r2SCAN + spin-orbit coupling gives CsInBr<sub>3</sub> (space group P-1) a r2SCAN gap with SOC of 3.14 eV.
r2SCAN + spin-orbit coupling predicts that SrCdP<sub>4</sub>O<sub>12</sub> (space group P2<sub>1</sub>/c) has a r2SCAN gap with SOC of 5.41 eV.
r2SCAN + spin-orbit coupling gives Ba2BiAlS5 (space group Cmc21) a r2SCAN gap with SOC of 1.93 eV.
r2SCAN + spin-orbit coupling predicts that RbLuZnSe<sub>3</sub> (space group Cmcm) has a r2SCAN gap with SOC of 2.52 eV.
r2SCAN + spin-orbit coupling predicts that LiMgSbO<sub>4</sub> (space group Imma) has a r2SCAN gap with SOC of 3.33 eV.
r2SCAN + spin-orbit coupling predicts that Mg<sub>2</sub>ZnSb<sub>2</sub> (space group P3m1) has a r2SCAN gap with SOC of 0.00 eV.
r2SCAN + spin-orbit coupling predicts that BiAuOS (space group P2<sub>1</sub>) has a r2SCAN gap with SOC of 1.14 eV.
r2SCAN + spin-orbit coupling predicts that Ba<sub>3</sub>Si<sub>4</sub>P<sub>6</sub> (space group P2<sub>1</sub>/m) has a r2SCAN gap with SOC of 0.69 eV.
r2SCAN + spin-orbit coupling predicts that AgCu2TaS4 (space group P-42m) has a r2SCAN gap with SOC of 1.96 eV.
r2SCAN + spin-orbit coupling gives C<sub>14</sub>H<sub>14</sub>Cl<sub>4</sub>O (space group P-1) a r2SCAN gap with SOC of 3.73 eV.
r2SCAN + spin-orbit coupling predicts that Ga<sub>2</sub>TeSe<sub>2</sub> (space group Cc) has a r2SCAN gap with SOC of 0.72 eV.
r2SCAN + spin-orbit coupling gives K<sub>2</sub>Zr(IO<sub>3</sub>)<sub>6</sub> (space group R-3) a r2SCAN gap with SOC of 3.81 eV.
r2SCAN + spin-orbit coupling predicts that CaPd(PO<sub>4</sub>)<sub>2</sub> (space group P-3) has a r2SCAN gap with SOC of 2.05 eV.
r2SCAN + spin-orbit coupling gives CaI<sub>2</sub>·6H<sub>2</sub>O (space group P321) a r2SCAN gap with SOC of 3.67 eV.
r2SCAN + spin-orbit coupling predicts that Ba5Al2Se8 (space group Cmce) has a r2SCAN gap with SOC of 2.67 eV.
r2SCAN + spin-orbit coupling predicts that Sr<sub>2</sub>PbS<sub>3</sub> (space group Immm) has a r2SCAN gap with SOC of 2.03 eV.
r2SCAN + spin-orbit coupling gives Cl6In2LaNa (space group R3) a r2SCAN gap with SOC of 3.75 eV.
r2SCAN + spin-orbit coupling predicts that RbSc(AsO<sub>4</sub>)F (space group Pna2<sub>1</sub>) has a r2SCAN gap with SOC of 5.10 eV.
r2SCAN + spin-orbit coupling gives cryolite-type sodium aluminum hexahydride a r2SCAN gap with SOC of 3.54 eV.
r2SCAN + spin-orbit coupling predicts that C12H8AgN3O5 (space group P-1) has a r2SCAN gap with SOC of 1.09 eV.
r2SCAN + spin-orbit coupling gives InTaF6 (space group P1) a r2SCAN gap with SOC of 3.96 eV.
r2SCAN + spin-orbit coupling predicts that SiTe (space group Cmc21) has a r2SCAN gap with SOC of 0.60 eV. When SiTe (amorphous) is measured, the optical gap is 1.24 eV (mobility edge to mobility edge transition, pump-probe reflectivity).
r2SCAN + spin-orbit coupling predicts that Cd5TeS4 (space group R3m) has a r2SCAN gap with SOC of 0.00 eV. In experiments on CdS0.8Te0.2 (alloy, wurtzite, P63mc), the optical gap is 2.0 eV (film, direct allowed transition, optical transmission).
r2SCAN + spin-orbit coupling predicts that CsHg<sub>2</sub>InBr<sub>4</sub> (space group P1) has a r2SCAN gap with SOC of 2.59 eV.